DFT results

AlMn3Nb2 [P63/mmc, No. 194] by optB88-vdW => D(E) averaged from about 0.4 eV below to about 0.4 eV above E_F 1.177 states/eV per atom, spin polarization near E_F 42.02 %, largest on-site spin moment 0.854 Bohr magnetons
Ba5InGa2 [I4/mcm] by TM => D(E) averaged from about 0.4 eV below to about 0.4 eV above E_F 1.180 states/eV per atom
In6NiRh5 [P2/m, No. 10] by vdW-DF3-opt1 => D(E) averaged from about 0.4 eV below to about 0.4 eV above E_F 0.438 states/eV per atom
MnCr5 [Cmmm, No. 65] by mBEEF => D(E) averaged from about 0.4 eV below to about 0.4 eV above E_F 0.921 states/eV per atom
Ru6Nb2B [Fm-3m, No. 225], W-for-Nb substitution, 1 in every 8 substituted by MVS (remark: doubtful: the average over energy may be far from the value at the Fermi level itself, and can even change the other way) => D(E) averaged from about 0.4 eV below to about 0.4 eV above E_F 0.681 states/eV per atom
Zr2Hf3Se6Te4 [P3m1, No. 156] by r²SCAN+D3(BJ)+SOC => D(E) averaged from about 0.4 eV below to about 0.4 eV above E_F 0.215 states/eV per atom
Nb2C [P-3m1], Mg substituting for Nb, 1 in 18 by r²SCAN+SOC => D(E) averaged from about 0.4 eV below to about 0.4 eV above E_F 0.427 states/eV per atom
Cu2SiGeO6 [Pmm2, No. 25] by LAK => D(E) averaged from about 0.4 eV below to about 0.4 eV above E_F 0.396 states/eV per atom
Zn5RhY6 [C2/m, No. 12], Au-for-Zn substitution (next to 8 Y and 6 Zn), 1 in every 15 substituted by HSEsol => D(E) averaged from about 0.4 eV below to about 0.4 eV above E_F 0.518 states/eV per atom
MoTa3 [Fm-3m, No. 225], neutral Ta vacancy (next to 8 Ta), supercell of 32 atoms by OFR2 => D(E) averaged from about 0.4 eV below to about 0.4 eV above E_F 1.090 states/eV per atom
Ag2CaGe2 [I4/mmm, No. 139], neutral Ge-on-Ag antisite defect, supercell of 25 atoms by DFT (r2SCAN) => D(E) averaged from about 0.4 eV below to about 0.4 eV above E_F 0.255 states/eV per atom
Ba2MgCu2 [P4/mbm], neutral Cu vacancy, 40-atom cell by DFT (PBEsol) (remark: doubtful: the cells may differ in a second way, such as a distortion that only some of them made, so their differences needn't come from the stated change) => D(E) averaged from about 0.4 eV below to about 0.4 eV above E_F 0.710 states/eV per atom